## bare (010) β-Ga$_{2}$O$_{3}$, surface Ga atom (bonded to 3 O, and to F of the adsorbate; 0.1 Å below the adsorbate-free surface's top heavy atom; Ga-O 1.76 to 1.87 Å, Ga-adsorbate F 1.97 Å) beside reacted HF (split into F (on Ga) and H (on O)), coverage 0.73 per nm²
HSE06 ΔSCF on r²SCAN+rVV10 geometries results
remark: its lab check passed, but had no case like this; the surface is metastable, as it has a lower form; other products may be lower
core-level Ga 2p3/2 binding-energy shift (relative to the substrate's own line): 0.27 eV